TaWB2 (Pm) was studied in r²SCAN, where its density of states N(E) averaged over approximately EF ± 0.4 eV equals 0.317 states/eV per atom and its ΔE_mix vs. Cmcm WB and Cmcm TaB equals -16.90 meV atom⁻¹.
Within MS-PBEl, S(Se)⁰ in Cs2PtSSe (Imm2) (pure-element reservoirs, 35-atom supercell) (remark: doubtful: it includes the strain energy of another functional's geometry) is found to have a ΔEf of -0.02 eV.
Within HSE06, the (0001) surface of CaIrO3 (R-3) (14.5 Å film) is found to have a net magnetization of 0.20 Bohr magnetons per atom.
Within r²SCAN, Zr2WMoS8 (Pm) is found to have a density of states N(E) averaged over approximately EF ± 0.4 eV of 0.517 states/eV per atom.
Cr(i)⁰ in MnCr2GeSe6 (R3) (30-atom supercell) was studied in optPBE-vdW, where its density of states N(E) averaged over approximately EF ± 0.4 eV equals 0.366 states/eV per atom, its spin polarization near the Fermi level equals 45.70 %, its total magnetization of the cell equals 32.49 μ_B and its max. atomic spin moment ms equals 3.964 μ_B.
The (11-20) surface of Sc2CS (P63/mmc) (3.4 Å film) was studied in r²SCAN, where its average nearest-neighbor distance equals 2.198 Å, its slab thickness between the outermost nuclei equals 2.286 Å and its shortest interatomic distance equals 2.072 Å.
Ti6Ir7Al16 (Fm-3m) was studied in r²SCAN, where its cell parameter a equals 12.08 Å.
The (110) surface of MnGaB (Cmmm) (8.3 Å film) was studied in HSEsol, where its vacuum work function equals 4.50 eV.
the HgP2(100) surface (Pna21) (thickness t = 19.6 Å) was studied in HSE06, where its average nearest-neighbor distance equals 2.285 Å, its slab thickness between the outermost nuclei equals 17.53 Å and its shortest interatomic distance equals 2.169 Å.
Within mBEEF, He(i)⁰ in Sc5CuS8 (F-43m) (pure-element reservoirs, 28-atom supercell) (remark: doubtful: it includes the strain energy of another functional's geometry) is found to have a ΔEf of 0.55 eV.
Within PBEsol, SrAuAs (P-6m2) is found to have a density of states N(E) averaged over approximately EF ± 0.4 eV of 0.235 states/eV per atom.
Bi(Se) in Ag3TeSe3Br (R3m) (1 of 12 replaced) was studied in HSE06, where its cell parameter a equals 8.231 Å, its unit-cell edge length c equals 12.11 Å, its mean distance between the dopant and its 4 nearest neighbours equals 2.881 Å and its relative variation of the volume per atom equals 1.572 %.
Within LDA, a (10-10) film of Cu5Al (~8 Å thick ({11-20} of the parent hexagonal lattice), outermost Cu replaced by Ag) is found to have a density of states N(E) averaged over approximately EF ± 0.2 eV of 0.327 states/eV per atom.
Within PBEsol+U, v(O)⁰ (site 1 of 2) in Mg5NiO6 (C2/m) (36-atom supercell) is found to have a theoretical HOMO-LUMO gap of 1.011 eV.
Within MACE-MPA-0 (machine-learned potential), the Al5P2AsSb2(11-20) surface (R3m) (thickness t = 6.1 Å) is found to have a surface energy per unit area of 0.54 J m⁻².
V(Mg)⁰ in Mg2Pt5Cu (I4/mmm) (32-atom supercell) was studied in LDA, where its density of states N(E) averaged over approximately EF ± 0.4 eV equals 0.676 states/eV per atom.
Within EAM (force field), Ag3Cu (P-6m2) is found to have an average volume per atom of 15.8 Å³/atom.
the KCuFCl2(100) surface (I4/mcm) (thickness t = 13.9 Å) was studied in r²SCAN, where its surface energy per unit area equals 0.26 J m⁻².
Within rVV10, a sheet of molybdenum(IV) telluride (P-6m2) (4 ML) is found to have an IP of 4.99 eV. When MoTe2 (P63/mmc) is measured, the ionisation energy is 4.9 eV ((0001) face, photoemission).
Within r²SCAN, ZnGa8Al2 (Cmmm) is found to have a cell parameter a of 5.629 Å, a cell parameter along the b axis of 5.735 Å and a unit-cell edge length c of 11.91 Å.
A sheet of Mg3Sn5O8 (Cmm2) (1 monolayer) was studied in rev-vdW-DF2 (remark: doubtful), where its EA equals 3.08 eV.
Within r²SCAN, Fe(Cd) in wurtzite cadmium monosulfide (P63mc) (1 of 18 replaced) is found to have a total magnetization of the cell of 4 μ_B and a max. atomic spin moment ms of 3.446 μ_B.
Within r2SCAN+D4, the (11-20) surface of LuLaO2 (R-3m) (8.4 Å film) is found to have a density of states N(E) averaged over approximately EF ± 0.2 eV of 0.455 states/eV per atom.
the sodium trifluorocuprate(001) surface (Pnma) (thickness t = 8.1 Å) was studied in r2SCAN+D4 (remark: doubtful: the cells may differ in a second way, such as a distortion that only some of them made, so their differences needn't come from the stated change), where its surface energy per unit area equals 0.48 J m⁻².
Sr(K) (6-fold site) in K4PtP2 (R-3m) (1 of 16 replaced) was studied in r²SCAN (remark: doubtful: a missing or small moment may come from starting with too little spin, or none), where its density of states N(E) averaged over approximately EF ± 0.4 eV equals 0.639 states/eV per atom.
the Zr2TiC2(010) surface (C2/m) (thickness t = 9.3 Å) was studied in LDA, where its density of states N(E) averaged over approximately EF ± 0.2 eV equals 0.540 states/eV per atom.
Within PBEsol, LaCu2Zn2 (I4/mmm) is found to have a density of states N(E) averaged over approximately EF ± 0.4 eV of 0.636 states/eV per atom.
Within EAM (force field), Ta3Ag2 (Fmmm) (remark: doubtful: it relaxed to a cell whose proportions differ from the given one's by over 8%) is found to have an arithmetic mean of the Voigt and Reuss shear moduli of 46.28 GPa, a Hill Young's modulus EH of 125.0 GPa, an elastic tensor component C11 of 173.9 GPa, an elastic tensor component C12 of 120.5 GPa, an elastic tensor component C13 of 125.0 GPa and an elastic tensor component C33 of 163.4 GPa.
A neutral Ga-on-La antisite in La2Pd4GaAs3 (P-4m2) (30-atom cell, from the pure elements) was studied in HSE06 (remark: doubtful: it includes the strain energy of another functional's geometry), where its ΔEf equals 4.60 eV.
Within optB86b-vdW, MgScS2 (R-3m) is found to have a density of states N(E) averaged over approximately EF ± 0.4 eV of 0.452 states/eV per atom.
Within HSE06, the Ba4SiCl4(001) surface (C2/m) (thickness t = 9.7 Å) is found to have an IP of 2.93 eV.
Within GW (G₀W₀@PBEsol), a sheet of ilmenite SnTiO3 (1 monolayer) is found to have a theoretical direct band gap of 5.100 eV.